First-principles data

| Formula | Case | Method | Remark | Result |
|---|---|---|---|---|
| hydroxylated α-cristobalite SiO2(101) (single silanols, 4.9 OH/nm²) | reaction O-AlMeCl* + H2 → O-AlHCl* + CH4 (co-reactant's ligand exchange; following O-H* + AlMe2Cl → O-AlMeCl* + CH4; the grafted Al is bonded to one O and one OH of the surface), simulation cell of area 1.63 nm² | HSE06-D3(BJ)//r²SCAN+rVV10 | not checked against measurements | energy change on reactant adsorption (adsorbed minus separated) -0.09 eV; E_rxn (non-interacting reactants to non-interacting products) -0.18 eV; relative energy of the adsorbed product state before desorption (separated reactants = 0) -0.37 eV; gaseous product desorption energy 0.19 eV |
| fluorinated α-Al2O3 (0001) surface with an F coverage of 10.2 nm⁻² | ligand transfer F* + Ga(CH3)3 → CH3* + GaF(CH3)2, which hands CH3 to a top Al atom (originally bonded to 2 O and 2 F), cell area 1.37 nm² | HSE06-D3(BJ)//r²SCAN+rVV10 | not checked against measurements; a ligand has nearly transferred in the adsorbed state; the starting site has a lower form | energy of adsorption before the reaction step (negative if bound) -1.02 eV |
| (110)-oriented silicon in which every top surface atom carries one H atom | etch step (*Si)(*SiH)2SiBr + HCl(g) → (*Si)(*SiH)SiBrCl + *SiH2 (HCl breaking the Si-Si chain bond), in-plane cell area of 1.25 nm² | rev-vdW-DF2//r²SCAN+rVV10 | not checked against measurements | energy change on adsorption of the intact reactant (negative if bound) -0.22 eV; product energy minus the sum of the isolated reactant energies 0.99 eV |
| Si0.5Ge0.5(100)-(2×1), with one Cl on each dimer atom | etch step (*Ge)(*Si)GeCl2 + H(g) → (*Ge)GeHCl2 + *Si• (H• breaking the Ge-Si back bond, from the Ge side; once the site has reacted with 1 Cl2), at a site with one Ge that starts bonded to Cl at 2.18, Cl at 2.27, Si at 2.44 and Ge at 2.52 Å, whose 2.44 Å bond breaks, 1.22 nm² cell | HSE06-D3(BJ)//r²SCAN+rVV10 | not checked against measurements; includes the strain of a crowded layer; one random arrangement of the alloy | energy change on adsorption of the intact reactant (negative if bound) -0.02 eV; product energy minus the sum of the isolated reactant energies -1.39 eV; energy of reaction from isolated reactants to product at the most favorable site sampled -1.96 eV |
| β-phase Si3N4(10-10) at coverages of 4.5 NH2 nm⁻² and 4.5 NH nm⁻² | reaction N-H* + WF6 → N-WF5* + HF (first ligand exchange), simulation cell of area 1.32 nm² | rev-vdW-DF2//r²SCAN+rVV10 | not checked against measurements; includes a rearrangement of the surface; other bonds change too | energy change on reactant adsorption (adsorbed minus separated) -1.04 eV |
| Ge(111), with one Br on each top Ge atom | etch step (*Ge)3GeBr + H(g) → (*Ge)2GeHBr + *Ge• (H• breaking the Ge-Ge back bond), 1.25 nm² cell | HSE06-D3(BJ)//r²SCAN+rVV10 with a ωB97M-V cluster correction | not checked against measurements | energy change on adsorption of the intact reactant (negative if bound) 0.01 eV |
| chlorinated rutile TiO2(110) (2.6 terminal Cl/nm², 2.6 bridging Cl/nm²) | etch step *TiCl2 + HCl(g) → *TiCl2-Cl + H (on 1 O), where Cl is shared with Ti (HCl splitting its H-Cl bond), site with one Ti initially coordinated to four O (1.83, 1.84, 1.96, 2.01 Å) and two Cl (2.47, 2.50 Å), 1.15 nm² surface cell | ωB97M-V//r²SCAN+rVV10 | not checked against measurements; includes the strain of a crowded layer; sensitive to the slab's thickness | energy of adsorption before the reaction step (negative if bound) -0.57 eV |
| hydroxylated wurtzite ZnO(0001), with 5.6 bridging OH per nm² | reaction O-SnMe3* + H2O → O-SnMe2(OH)* + CH4 (co-reactant's ligand exchange; following O-H* + SnMe4 → O-SnMe3* + CH4; the grafted Sn is bonded to one O of the surface), 1.08 nm² cell | ωB97M-V//r²SCAN+rVV10 | not checked against measurements; the polar slab has an unscreened field | energy of adsorption before reaction, with negative values for bound states -1.09 eV; reaction energy with both reactants and products at infinite separation -0.98 eV; E_rxn at the most stable site found (separated products vs. separated reactants) -1.10 eV; energy change from separated reactants to products still adsorbed on the surface -1.13 eV; product desorption energy 0.15 eV |
| bare β-Ga2O3(010) | etch step CF3I(g) → CF3 (on 1 O) + I (on 2 Ga), with the surface's Ga-O formed, and Ga-O and Ga-O parted (CF3I breaking its C-I bond), 1.37 nm² cell | RPBE//r²SCAN+rVV10 | not checked against measurements; the surface is metastable, as it has a lower form | energy change on adsorption of the intact reactant (negative if bound) -0.15 eV; product energy minus the sum of the isolated reactant energies -2.46 eV |
| bare SrO-terminated tetragonal SrTiO3(001) | etch step CH3F(g) → CH3 (on 1 O) + F (on 2 Sr), with the surface's Ti-O parted (CH3F breaking its C-F bond), cell area 1.21 nm² | HSE06-D3(BJ)//r²SCAN+rVV10 | not checked against measurements | energy of adsorption before the reaction step (negative if bound) -0.45 eV; reaction energy with the separated reactants as the zero of energy -1.72 eV |
| bare MgO(100) | ligand transfer O* + SOBr2 → O-SOBr* + Br*, which hands Br to a top Mg atom (originally bonded to 5 O), 1.41 nm² cell | ωB97M-V//r²SCAN+rVV10 | not checked against measurements | energy of adsorption before the reaction step (negative if bound) -1.79 eV |
| (01-12) surface of InF3 | ligand transfer F* + NbCl5 → Cl* + NbFCl4, which hands Cl to a top In atom (originally bonded to 6 F), cell area 1.17 nm² | RPBE//r²SCAN+rVV10 | not checked against measurements | energy of adsorption before the reaction step (negative if bound) -0.47 eV; energy of the separated products relative to the separated reactants -0.48 eV |
| hydroxylated m-HfO2(-111) slab carrying 2.3 terminal OH and 2.3 bridging OH groups per square nanometre | reaction O-H* + NbCl5 → O-NbCl4* + HCl (first ligand exchange), simulation cell of area 1.31 nm² | RPBE//r²SCAN+rVV10 | not checked against measurements; includes a rearrangement of the surface; other bonds change too | energy change on reactant adsorption (adsorbed minus separated) -1.02 eV |
| clean InAs(001)-β2(2×4) | reaction Sb(CH3)3(g) → Sb(CH3)2* + CH3* (dissociative adsorption) at the two atoms of one dimer (bare As and bare As), upper dimer, 2.96 nm² supercell | RPBE//r²SCAN+rVV10 | not checked against measurements; the adsorbed state is at another site | energy of adsorption before reaction, with negative values for bound states -0.10 eV |
| hydroxyl-terminated hexagonal La2O3(0001) with a surface OH density of 10.0 nm⁻² | reaction O-TiCl3* + H2O → O-TiCl2(OH)* + HCl (co-reactant's ligand exchange; following O-H* + TiCl4 → O-TiCl3* + HCl; the grafted Ti is bonded to one O and two OH of the surface), surface supercell of 1.20 nm² | HSE06-D3(BJ)//r²SCAN+rVV10 | not checked against measurements | energy of adsorption before reaction, with negative values for bound states -0.97 eV; reaction energy with both reactants and products at infinite separation 0.63 eV; energy change from separated reactants to products still adsorbed on the surface -0.01 eV; product desorption energy 0.63 eV |
| hydroxylated m-ZrO2(-111) with 2.3 terminal OH, 2.3 bridging OH and 2.3 H2O per nm² | reaction O-H* + Si2Cl6 → O-Si(SiCl3)Cl2* + HCl (first ligand exchange; SiCl3 = trichlorosilyl), simulation cell of area 1.33 nm² | r²SCAN+rVV10 | not checked against measurements | energy change on reactant adsorption (adsorbed minus separated) -0.65 eV; ΔE from infinitely separated reactants to infinitely separated products for the best of the sites tested -0.96 eV |
| otherwise H-terminated 3C-SiC(001)-(2×1) surface | reaction C2H4(g) → C2H4* (addition to dangling bonds; one C atom bonds to the bare site) at a bare Si atom, H on an adjacent Si, 1.52 nm² surface cell | HSE06-D3(BJ)//r²SCAN+rVV10 | not checked against measurements | energy of adsorption before reaction, with negative values for bound states -0.26 eV; reaction energy with the separated reactants as the zero of energy, to the product -1.00 eV |
| (100) surface of LiF | ligand transfer F* + SiHCl(CH3)2 → H* + SiFCl(CH3)2, which hands H to a top Li atom (originally bonded to 5 F), cell area 1.18 nm² | rev-vdW-DF2//r²SCAN+rVV10 | not checked against measurements | energy of adsorption before the reaction step (negative if bound) -0.26 eV; E_rxn for the most stable form of the surface found, isolated reactants to isolated products 1.19 eV |
| AlN(10-10) slab, otherwise clean | reaction NH3(g) + Cl* → NH2* + HCl(g) (exchange with a surface group; the molecule's H atom bonds to the surface group's Cl atom, and the rest of the molecule stays on the surface) at a surface Al atom, H on an adjacent N atom, 1.23 nm² surface cell | r²SCAN+rVV10 | not checked against measurements | energy change on reactant adsorption (adsorbed minus separated) -2.20 eV; E_rxn (non-interacting reactants to non-interacting products) 1.41 eV; relative energy of the adsorbed product state before desorption (separated reactants = 0) 0.58 eV; gaseous product desorption energy 0.83 eV |
| β-ZrF4(-111) | ligand transfer F* + SnCl4 → Cl* + SnFCl3, which hands Cl to a top Zr atom (originally bonded to 6 F), 1.80 nm² cell | RPBE//r²SCAN+rVV10 | not checked against measurements | energy of adsorption before the reaction step (negative if bound) 0.33 eV; energy of the separated products relative to the separated reactants 0.64 eV; reaction energy with products still adsorbed, relative to the separated reactants 1.47 eV; E_des of the gaseous product -0.82 eV |
| GaAs (110) surface, OH:Ga = 1:1 and H:As = 1:1 in the top layer, OH on Ga and H on As | reaction O-H* + ZnEt2 → O-ZnEt* + C2H6 (first ligand exchange), surface supercell of 1.35 nm² | rev-vdW-DF2//r²SCAN+rVV10 | not checked against measurements | energy of adsorption before reaction, with negative values for bound states -0.65 eV; reaction energy with both reactants and products at infinite separation -1.25 eV; energy change from separated reactants to products still adsorbed on the surface -1.47 eV; product desorption energy 0.22 eV |
| H-terminated Ge(001)-(2×1) | reaction CH3(g) + H* → CH4(g) (abstraction by a radical) at a surface Sn atom next to Ge, surface supercell of 2.56 nm² | RPBE//r²SCAN+rVV10 | not checked against measurements; an electron probably moves on adsorption; the surface has already gained unpaired spins | energy of adsorption before reaction, with negative values for bound states -0.48 eV |
| adsorbate-free Sc2O3(111) (bixbyite) | ligand transfer O* + Hacac → O-H* + acac*, which hands acac to a top Sc atom (originally bonded to 5 O), cell area 1.67 nm² | r²SCAN+rVV10 | not checked against measurements | energy of adsorption before the reaction step (negative if bound) -1.61 eV; reaction energy with the separated reactants as the zero of energy -2.27 eV; reaction energy relative to the separated reactants, surface in its most stable configuration found -2.51 eV |
| (001) surface of SnF4 | ligand transfer F* + TiCl4 → Cl* + TiFCl3, which hands Cl to a top Sn atom (originally bonded to 6 F; already with 2 Cl in place of as many F), cell area 1.65 nm² | RPBE//r²SCAN+rVV10 | not checked against measurements | energy of adsorption before the reaction step (negative if bound) 0.39 eV; energy of the separated products relative to the separated reactants -0.02 eV; reaction energy with products still adsorbed, relative to the separated reactants 0.92 eV; E_des of the gaseous product -0.94 eV |